Computed values

At the DFT (r2SCAN) level, In substituting for Sn (5-fold site) in SrRh2Sn2 (space group Cmme) (1 in 12) shows a lattice parameter a of 6.444 angstrom, a lattice constant b of 6.456 angstrom, a c of 10.68 angstrom, a ⟨d⟩ from the doped site to its 5 NNs of 2.679 angstrom and a per-atom volume change ΔV/V_0 of 0.228 %.
At the DFT (r2SCAN) level, a Se dopant on a S site (next to 2 Be) in monoclinic MgBe2S3 (space group Cc) (1 in 18) shows a lattice parameter a of 6.289 angstrom, a lattice constant b of 11.01 angstrom, a c of 6.216 angstrom, a ⟨d⟩ from the doped site to its 2 NNs of 2.205 angstrom and a per-atom volume change ΔV/V_0 of 0.888 %.
According to DFT (r2SCAN), monoclinic MgCdTe2 (space group Cm) has a lattice parameter a of 15.27 angstrom, a lattice constant b of 4.613 angstrom, a c of 7.953 angstrom, a calculated density of 4.721 g cm⁻³, a mean distance to the closest neighbouring atom of 2.805 angstrom and an angle β between the conventional lattice vectors a and c of 100.1 deg.
According to DFT (r2SCAN), a K dopant on a Ba site in cubic Ba2NbIrO6 (space group Fm-3m) (1 in 8) has a lattice parameter a of 8.097 angstrom, a ⟨d⟩ from the doped site to its 12 NNs of 2.881 angstrom and a per-atom volume change ΔV/V_0 of -0.974 %.
At the DFT (r2SCAN) level, Zn substituting for Al (site 1 of 2) in RbAlS2 (space group C2) (25% Zn) shows a lattice parameter a of 12.44 angstrom, a lattice constant b of 7.137 angstrom, a c of 5.846 angstrom, a ⟨d⟩ from the doped site to its 4 NNs of 2.346 angstrom and a per-atom volume change ΔV/V_0 of -0.260 %.
At the DFT (r2SCAN) level, monoclinic CdAs4 (space group P2_1/c) shows a lattice parameter a of 5.497 angstrom, a lattice constant b of 5.552 angstrom, a c of 8.135 angstrom, a calculated density of 5.570 g cm⁻³, a mean distance to the closest neighbouring atom of 2.500 angstrom and an angle β between the conventional lattice vectors a and c of 98.18 deg.
According to DFT (r2SCAN), cubic Ca6Sn2NS (space group Fm-3m) has a lattice parameter a of 10.18 angstrom.
According to DFT (r2SCAN), monoclinic SnGeSi8 (space group Cm) has a lattice parameter a of 20.46 angstrom, a lattice constant b of 3.933 angstrom, a c of 5.574 angstrom, a calculated density of 3.201 g cm⁻³, a mean distance to the closest neighbouring atom of 2.376 angstrom and an angle β between the conventional lattice vectors a and c of 105.8 deg.
According to DFT (r2SCAN), a C dopant on a N site (site 2 of 3) in tetragonal Ti8N4O (space group P-4m2) (1 in 8) has a lattice parameter a of 4.199 angstrom, a c of 8.540 angstrom, a ⟨d⟩ from the doped site to its 6 NNs of 2.119 angstrom and a per-atom volume change ΔV/V_0 of 0.657 %.
According to DFT (r2SCAN), a Pt dopant on a Co site in full-Heusler Co2FeAl (1 in 16) has a lattice parameter a of 5.699 angstrom, a ⟨d⟩ from the doped site to its 8 NNs of 2.540 angstrom and a per-atom volume change ΔV/V_0 of 2.128 %.
According to DFT (r2SCAN), trigonal SrRh2O6 (space group P-31m) has a lattice parameter a of 5.183 angstrom, a c of 5.339 angstrom, a calculated density of 5.206 g cm⁻³, a mean distance to the closest neighbouring atom of 2.011 angstrom and a shortest interatomic distance of 1.948 angstrom.
At the r2SCAN+D3(BJ) level, S substituting for Se (site 2 of 6) in HfZr3Se6Te2 (space group P3m1) (1 in 24) shows a lattice parameter a of 3.820 angstrom, a c of 25.36 angstrom, a ⟨d⟩ from the doped site to its 3 NNs of 2.536 angstrom and a per-atom volume change ΔV/V_0 of -0.290 %.
At the DFT (r2SCAN) level, Sr2Cu3Ga4Ge (space group P-4m2) shows a lattice parameter a of 4.238 angstrom and a c of 10.64 angstrom.
According to DFT (r2SCAN), a Pd dopant on an In site in rock-salt indium nitride (1 in 16) has a lattice parameter a of 4.643 angstrom, a ⟨d⟩ from the doped site to its 6 NNs of 2.302 angstrom and a per-atom volume change ΔV/V_0 of -0.780 %.
At the DFT (r2SCAN) level, Au substituting for Ir (next to 4 In and 8 Ir) in Ir6InAl (space group P4/mmm) (1 in 24) shows a lattice parameter a of 3.916 angstrom, a c of 7.745 angstrom, a ⟨d⟩ from the doped site to its 12 NNs of 2.829 angstrom and a per-atom volume change ΔV/V_0 of 0.646 %.
At the DFT (r2SCAN) level, orthorhombic barium yttrium oxide (space group Cmcm) shows a lattice parameter a of 3.429 angstrom, a lattice constant b of 11.31 angstrom and a c of 11.41 angstrom.
At the hybrid DFT (HSE06) level, trigonal Mg2Cd4S3Se3 (space group P3m1) shows a lattice parameter a of 4.214 angstrom and a c of 20.52 angstrom.
At the hybrid DFT (HSE06) level, Li2CaI4 (space group C2/m) shows a lattice parameter a of 14.97 angstrom, a lattice constant b of 4.622 angstrom, a c of 7.775 angstrom, a calculated density of 3.558 g cm⁻³, a mean distance to the closest neighbouring atom of 2.803 angstrom and an angle β between the conventional lattice vectors a and c of 103.1 deg.
According to DFT (r2SCAN), Ge5Si2 (space group Imm2) has a lattice parameter a of 3.964 angstrom, a lattice constant b of 27.71 angstrom and a c of 5.593 angstrom.
At the hybrid DFT (HSE06) level, orthorhombic Fr2GeAs2 (space group Ibam) shows a lattice parameter a of 7.859 angstrom, a lattice constant b of 14.95 angstrom, a c of 6.675 angstrom, a calculated density of 5.661 g cm⁻³, a mean distance to the closest neighbouring atom of 2.959 angstrom and a shortest interatomic distance of 2.472 angstrom.
At the DFT (r2SCAN) level, N substituting for O (2-fold site) in WInO4 (space group P21/c) (1 in 16) shows a lattice parameter a of 5.687 angstrom, a lattice constant b of 4.788 angstrom, a c of 5.694 angstrom, a ⟨d⟩ from the doped site to its 2 NNs of 1.907 angstrom and a per-atom volume change ΔV/V_0 of -0.039 %.
At the DFT (r2SCAN) level, Cu substituting for Ru in RuAl2 (space group Fddd) (1 in 8) shows a lattice parameter a of 4.706 angstrom, a lattice constant b of 7.993 angstrom, a c of 8.820 angstrom, a ⟨d⟩ from the doped site to its 10 NNs of 2.654 angstrom and a per-atom volume change ΔV/V_0 of 0.580 %.
According to r2SCAN+rVV10, trigonal GeBi4STe6 (space group P-3m1) has a lattice parameter a of 4.303 angstrom and a c of 24.08 angstrom.
At the DFT (r2SCAN) level, a Ta dopant on a Zr site (site 1 of 2) in monoclinic HfZr4C5 (space group C2/m) (1 in 12) shows a lattice parameter a of 5.729 angstrom, a lattice constant b of 3.308 angstrom, a c of 13.64 angstrom, a ⟨d⟩ from the doped site to its 6 NNs of 2.278 angstrom and a per-atom volume change ΔV/V_0 of -1.191 %.